Calculated properties

compound; space group; theory; mean distance from Pd to its 10 nearest neighbours [Å]
PtPdGeSi; #6; DFT (PBEsol); 2.693